Task: estimate the HSE06 hybrid DFT result for substitutional I on the Te site (I(Te)) in Ga2S2Te (I41md, No. 109) (1 in every 6 substituted) (remark: doubtful: it includes the strain energy of another functional's geometry).
Answer: energy of substitution 1.47 eV

Q: What does HSE06 hybrid DFT give for D019 InTi3 (P63/mmc, No. 194)?
A: The electronic density of states near the Fermi level (within about 0.4 eV) is 0.659 states/eV per atom.

Task: estimate the HISS result for a neutral interstitial N atom (N(i)) in Al7Ti (P2/m, No. 10) (periodic cell with 32 atoms).
Answer: electronic density of states near the Fermi level (within about 0.4 eV) 0.350 states/eV per atom

Task: estimate the DFT (PBEsol) result for Al substituting for Ga in chalcopyrite CuGaSe2 (I-42d) (1 in 8).
Answer: energy of substitution -0.57 eV

Q: What does HSE06 hybrid DFT give for a (10-10)-oriented surface of Cu7Zn2 (P-62m, No. 189) (12.0 Å slab)?
A: The calculated Eg is 0.00 eV.

Q: What does r2SCAN meta-GGA give for a (100)-oriented surface of BaGe2NiSn (I4mm, No. 107) (4.6 Å slab)?
A: The mean nearest-neighbor separation is 2.625 Å, the distance between the top and bottom atomic planes of the slab is 3.032 Å and the closest atom–atom distance is 2.295 Å.

Q: What does DFT-LDA give for a (001)-oriented surface of GeSi5 (P21/m, No. 11) (H-passivated thin film, t = 9.5 Å)?
A: The valence band maximum below the vacuum level is 4.84 eV.

Q: What does DFT (PBEsol) give for C2N2NbTi3 (R3m, No. 160)?
A: The C33 is 519.4 GPa, the C44 is 221.0 GPa, the polycrystalline Poisson's ratio ν (Hill average) is 0.222, the polycrystalline longitudinal sound velocity is 9.612 km/s, the aggregate shear-wave velocity VS is 5.749 km/s and the Debye temperature derived from elastic moduli is 881.9 K.

Q: What does DFT-LDA give for GaMg4Sn (P4/mmm, No. 123)?
A: The atomic volume is 23.0 Å3/atom.

Task: estimate the SOGGA11 result for As3Cd6P9Si5Sn (P1, No. 1) (middle pair) (remark: doubtful: it includes the strain energy of another functional's geometry).
Answer: pair binding energy (negative = bound) -0.071 eV

Task: estimate the MACE-MPA-0 (machine-learned potential) result for LaSiZn (F222, No. 22).
Answer: atomic volume 22.4 Å3/atom

Q: What does r2SCAN meta-GGA give for a (010)-oriented surface of HLiNd2O3 (Immm, No. 71) (5.5 Å slab)?
A: The maximum site-projected spin moment is 2.918 Bohr magnetons.

Task: estimate the BEEF-vdW result for a neutral Ti-on-Zr antisite defect (Ti(Zr)) (site 1 of 2) in C5MoTi2Zr2 (R3m, No. 160) (40-site supercell, all Δμ = 0 relative to the elemental phases) (remark: doubtful: it includes the strain energy of another functional's geometry).
Answer: E_f 0.04 eV

Task: estimate the MS-PBEl result for a (110)-oriented surface of CoIrZnZr (F-43m, No. 216) (6.5 Å slab).
Answer: E_vac − EF 4.21 eV

Task: estimate the r2SCAN+SOC result for substitutional Rh on the Pd site (Rh(Pd)) in InPd3 (Pm-3m, No. 221) (1 in every 24 substituted).
Answer: energy of substitution 0.72 eV

Task: estimate the r2SCAN meta-GGA result for a neutral Ir vacancy (8-fold site) in MgIr2Sn2 (Pmmn) (30-atom cell).
Answer: mean outward relaxation of the nearest neighbours around the defect 0.002 Å and largest host-atom relaxation distance 0.133 Å

Q: What does r2SCAN meta-GGA give for Bi at the Ir position in NiAs-type IrSn (16.7% Bi doping)?
A: The a-axis length is 4.222 Å, the c is 5.489 Å, the mean distance between the dopant and its 8 nearest neighbours is 2.983 Å and the volume change per atom is 9.149 %.

Task: estimate the r2SCAN meta-GGA result for a (10-10)-oriented surface of Co2Fe3Pt (P-3m1, No. 164) (3.5 Å slab).
Answer: calculated Eg 0.00 eV

Q: What does WC give for the (11-20) surface of Ti2CuAl4 (R3m) (7.0 Å film)?
A: The electronic density of states near the Fermi level (within about 0.2 eV) is 0.823 states/eV per atom.

Task: estimate the r2SCAN+SOC result for a (101)-oriented surface of AgAl8 (I4/mmm, No. 139) (10.9 Å slab).
Answer: surface energy 1.08 J m-2

Q: What does r2SCAN meta-GGA give for a (111)-oriented surface of Cu3Sn (Pm-3m, No. 221) (4.4 Å slab)?
A: The electronic density of states near the Fermi level (within about 0.2 eV) is 0.530 states/eV per atom.

Q: What does r2SCAN meta-GGA give for a neutral interstitial H atom (H(i)) in FeO4P (P-1, No. 2) (periodic cell with 36 atoms) (remark: doubtful)?
A: The net spin magnetic moment per cell is 0.092 Bohr magnetons and the maximum site-projected spin moment is 3.973 Bohr magnetons.

Task: estimate the DFT (PBEsol) result for a neutral O-site vacancy (V(O)) (next to 1 Mg and 1 Ta) in Ba3MgNbO9Ta (P3m1, No. 156) (30-site supercell, all Δμ = 0 relative to the elemental phases).
Answer: E_f 6.39 eV

Task: estimate the r2SCAN+D3(BJ) result for a neutral In-on-As antisite (site 2 of 3) in In8N3As5 (Pmm2) (32-atom cell, from the pure elements).
Answer: E_f 2.03 eV